First-principles data

1. amorphous SiO2 with 4.1 OH per nm², reaction EtOH → OEt* + H* (by O-H scission, opening one of the surface's Si-O bonds; EtOH = ethanol), 1.45 nm² cell: r²SCAN+rVV10 (remark: one patch of a glass that a learned potential made; the slab has a lower form) H–O separation at the saddle point for the bond that forms 1.19 angstrom, O–Si separation at the saddle point for the bond that forms 1.74 angstrom, d<sub>TS</sub>(O–H) of the bond cleaved in the reaction 1.21 angstrom, d<sub>TS</sub>(O–Si) of the bond cleaved in the reaction 1.91 angstrom, lower limit of the transition-state imaginary frequency 976 1/cm